Computed values

(110)-oriented Ba2Cd surface (I4/mmm, #139), slab thickness = 8.9 Å; PBEsol+SOC; DOS near EF (about ±0.2 eV): 1.157 states/eV per atom
(100)-oriented Sc2In3 surface (P4/m, #83), slab thickness = 17.7 Å; GGA-PBEsol; DOS near EF (about ±0.2 eV): 0.772 states/eV per atom
Rh8Pt, (110) surface slab, around 11 Å thick, {100} surface in the parent cubic setting; GGA-PBEsol; DOS near EF (about ±0.2 eV): 1.482 states/eV per atom
(10-10)-oriented Sc3NiAl3Si2 surface (P-62m, #189), slab thickness = 5.7 Å; r²SCAN; DOS near EF (about ±0.2 eV): 0.388 states/eV per atom